Simulation summary

According to r2SCAN, Cs2 O6 Te1 Th1 (space group P-3m1, No. 164) has a magnetic moment per atom of 0.0 μB/atom. According to PBE, NaZnSb (space group P4/nmm) has a volumetric mass density of 4.66 g/cc, a cohesive energy of 1.94 eV atom⁻¹ and a DOS at EF of 0.13 per eV per atom. According to r²SCAN+rVV10, Pb2 Rb2 Se3 (space group R3, No. 146) has a V/N of 34 Å³ per atom. At the r2SCAN level, Ge1 Na2 O6 Rh1 (space group R3, No. 146) shows a volumetric mass density of 4.48 g/cc, an E_compound − E_competing phases of 104 meV atom⁻¹ and a cohesive energy of 4.21 eV atom⁻¹. At the r²SCAN+rVV10 level, SrSiS3 (space group P212121) shows a calculated band gap of 3.6 eV. According to r²SCANh, Ni3 O4 (space group Cmmm, No. 65) has a calculated band gap of 1.8 eV. At the r²SCAN+U fit to orders, Monte Carlo level, rhombohedral lanthanum nickel manganite (space group R-3, No. 148) shows a Curie temperature from energy mapping of 258 K. In the lab, La2NiMnO6 (B-site ordered perovskite) shows a Curie temperature of 280 K. According to r²SCAN+U, Ba1 Ni1 O2 (space group I212121, No. 24) has a formation enthalpy of -1.8 eV atom⁻¹. At the r2SCAN level, TlOF (space group Fddd) shows a formation enthalpy of -1.4 eV atom⁻¹. According to r2SCAN, Ac2 Pt3 Si5 (space group Ibam, No. 72) has a magnetic moment per atom of 0.0 μB/atom. At the r2SCAN level, B1 Cu2 La1 S4 (space group Ama2, No. 40) shows an E_compound − E_competing phases of 19 meV atom⁻¹. According to r2SCAN, Co1 O3 Tc1 (space group R3c, No. 161) has a formation enthalpy of -1.4 eV atom⁻¹.